formula  case  functional  remark  result
amorphous SiBCN (hydrogen content 8 at.%, cell composition Si28B24N54C8H10)  reaction B-N + H2 → B-H + H-N of one molecule with one B-N bond, at one 1.44 Å bond picked for a low product, with the attacked B bonded to 2 N and 1 C, and the leaving N to 1 H and 2 B at angles of 104° and 114° to the bond, in the product  r2SCAN+rVV10  the glass is a bond-switching model  partial charge of the attacked boron from Bader analysis 2.01 e; Bader effective charge of the departing N atom -1.60 e; Bader charge of the molecule's attacking hydrogen -0.64 e; net Bader charge on the transferring H 0.42 e
borosilicate glass with four B to 15 Si (modelled as Si30B8O72)  reaction B-O + HF → B-F + H-O of one molecule with one B-O bond, at one 1.36 Å bond picked as typical, with the attacked B bonded to 3 O, and the leaving O to 1 B and 1 Si at an angle of 143° to the bond, in the product  r2SCAN+rVV10  the glass is a bond-switching model  partial charge of the attacked boron from Bader analysis 2.44 e; Bader effective charge of the departing O atom -1.44 e; AIM charge on the fluorine atom from the reactant molecule -0.86 e; net Bader charge on the transferring H 0.66 e
amorphous sp²-bonded BN  reaction B-N + H2 → B-H + H-N of one molecule with one B-N bond, at one 1.48 Å bond picked for a low transition state, with the attacked B bonded to 3 N, and the leaving N to 3 B at angles of 102° and 143° to the bond, in the product  r2SCAN+rVV10  the glass is a bond-switching model; other bonds change too  partial charge of the attacked boron from Bader analysis 2.13 e; Bader effective charge of the departing N atom -1.93 e; Bader charge of the molecule's attacking hydrogen -0.63 e; net Bader charge on the transferring H 0.40 e
BPSG dielectric containing three boron and two phosphorus atoms per 14 silicon atoms (represented by Si28B6P4O75)  reaction B-O + NH3 → B-NH2 + H-O of one molecule with one B-O bond, in the product state for a representative 1.37 Å B–O bond, attacked B coordinated by 3 O, leaving O by 1 B and 1 Si at 138° to the bond  r2SCAN+rVV10  the glass is a bond-switching model  partial charge of the attacked boron from Bader analysis 2.39 e; Bader effective charge of the departing O atom -1.47 e; AIM charge on the nitrogen atom from the reactant molecule -1.64 e; net Bader charge on the transferring H 0.66 e